* a free-standing (-111) film of 6 cation layers cut from monoclinic (P21/c) ZrO2, bare, doped with 1 Mg for Zr and 1 O vacancy per 44 Å² cell, dopants in the second cation layer: one-shot HSE06 on r2SCAN+rVV10 orbitals and geometries (remark: the same calculation in r2SCAN+rVV10 missed its lab check; includes a move of the O vacancy to the surface) segregation energy from the film center, negative if favorable -0.683 eV per Mg
* freestanding HfO₂ membrane with (100) faces and 6 cation layers, derived from the polar oIII polymorph (Pca2_1), polar axis: c, supercell: 1×2 (51 Å²), surfaces: bare, defects per supercell: 1 Mg_Hf + 1 V_O, dopant position: outermost cation layer: LDA on r2SCAN+rVV10 geometries (remark: the same calculation in r2SCAN+rVV10 missed its lab check; the doped film is only metastable; the doped film is only metastable with the dopants in the middle; includes a rearrangement of a face with the dopants in the middle) segregation energy from the film center, negative if favorable -1.493 eV per Mg